Calculated properties

ordered Hf2In0.5Ga0.5C [R-3m, rhombohedral] by PET-MAD-S 1.6 (machine-learned potential) => volume 16.8 A^3/atom
Cu2HgGeSe3Te [Aem2, orthorhombic] by PET-MAD-S 1.6 (machine-learned potential) => volume 24.6 A^3/atom
Ga4Al3P3Sb4 [R3m, rhombohedral], -0.8% biaxial strain in the (0001) plane by DFT (PBEsol) => volume 24.8 A^3/atom
ScFeSb [P63mc, hexagonal] by TM (remark: doubtful) => volume 18.1 A^3/atom